r²SCAN predicts that the (11-3) face of low-temperature monoclinic BaBiO3 (space group P2_1/c) has a surface energy of 0.7 J/m2. r²SCAN+rVV10 predicts that the (110) face of Ag2HgSnTe2Se2 (space group C2) has a surface energy of 0.4 J/m2. r²SCAN+rVV10 predicts that the (232) face of In5SnSb3Te (space group P1) has a surface energy of 0.5 J/m2. r²SCAN+D4 gives the (001) face of HfIrTe4 (space group Pmn2_1) a surface energy of 0.2 J/m2. r²SCAN gives the (110) face of Cu4Ag3 (space group I4/mmm) a surface energy of 1.3 J/m2. r²SCAN gives the (103) face of defect chalcopyrite ZnGa2S4 a surface energy of 0.7 J/m2. rev-vdW-DF2 gives the (0001) face of SbAs (space group R3m) a surface energy of 0.3 J/m2. r²SCAN+rVV10 gives the (110) face of KPN2 (space group I-42d) a surface energy of 1.3 J/m2.